Computed values

formula & space group & system & functional & remark & result \\
\hline
diamond cubic Si & Fd-3m & interstitial Na & r²SCAN with HSE06 band edges & a lower state may be missing & highest stable charge 1 e; lowest stable charge 0.00 e \\
monoclinic HfO$_2$ ($\bar{1}$11) surface after fluorination (18.3 × 10¹⁴ F atoms/cm²) & - & C atom (in CH3; bonded to 3 H, and to Hf of the surface) of reacted InMe3 (split into C2H6In (on F) and CH3 (on Hf)), areal coverage of 0.76 per square nanometer & r²SCAN on r²SCAN+rVV10 geometries & the surface is metastable, as it has a lower form; other products may be lower & Bader charge of C (ground state) -0.51 e; Bader charge of C (with the core hole, counting its charge) -1.27 e; adsorbate's gain of Bader electrons with the core hole (which overstates the charge transfer) 0.31 \\
defect complex of an oxygen vacancy and an added hydrogen atom near the a-Al$_2$O$_3$/a-InGaZnO$_4$ heterointerface & - & 6.6 Å into the a-InGaZnO$_4$ from interface 2 & HSE06 & one site in one model; a metastable level; the passivant doesn't stay bonded at the defect; includes a wider rearrangement of the stack; this method missed its lab check & transition level above valence band of amorphous InGaZnO4 (+2/+1) 1.60 eV \\
gas-phase dissociative electron attachment e⁻ + YCl2(NHMe) → YCl(NHMe)⁻ + Cl & - & - & PBE0-D3(BJ)//ωB97X-D3(BJ) & not checked against measurements & thermochemical threshold energy at 0 K 4.34 eV \\
amorphous SiO$_2$ with 4.1 OH/nm² & - & bis(cyclopentadienyl)dihydridomolybdenum adsorbed, 1.45 nm² surface unit cell & transition-state theory on ωB97M-V//r²SCAN+rVV10 & not checked against measurements; one patch of a glass that a learned potential made; the slab has a lower form & Arrhenius activation energy of molecular desorption (250 °C) 1.19 eV; log10 of the rate constant of molecular desorption in s⁻¹ (150 °C) 3.2; log10 of the rate constant of molecular desorption in s⁻¹ (250 °C) 5.9; log10 of the rate constant of molecular desorption in s⁻¹ (350 °C) 7.7; log10 of the rate constant of molecular desorption in s⁻¹ (450 °C) 9.0 \\
rhombohedral MoAl$_5$ & No. 167 & randomly distributed substitutional Al on Mo sites, concentration 38% on the molybdenum sublattice, 6.2 per 100 sites overall & PBEsol & - & root-mean-square displacement of the atoms from their lattice sites 0.06 Å; largest principal strain against the perfect crystal at equal volume (in any cell, uncertain by up to 2 points) 1.9 % \\
cubic Al & No. 225 & Ti on one Al site paired with S displaced from the center of a second, vacant Al site, supercell of 108 sites, pair distance 4.29 Å, ideal sites 3.99 Å apart, no shared host neighbours, S with 3 neighbouring Al & r2SCAN & - & change in the relaxation volume on pairing -0.8 Å³; largest displacement of a host atom 0.15 Å; Bader charge of Ti 0.92 e; shortest Ti-Al distance 2.78 Å; displacement of Ti off the lattice site 0.03 Å; Bader charge of S -1.79 e \\
reaction cyclo[C(CH3)CH2CH2CHCH]* → MeCpH* + H* on Pt(111) & - & MeCpH: 1-methylcyclopentadiene & rev-vdW-DF2 & not checked against measurements & reaction energy (each species adsorbed separately) -0.27 eV \\